formula; space group; case; theory; Bayesian error estimate σ for the adsorption energy of hydrogen (BEEF-vdW) [eV]
Ga2Ta3N; P4132; (110) surface; the study of adsorption in BEEF-vdW (on RPBE's structures); 0.09
Hf3Si2; P4/mbm; (211) surface; the study of adsorption in BEEF-vdW (on RPBE's structures); 0.06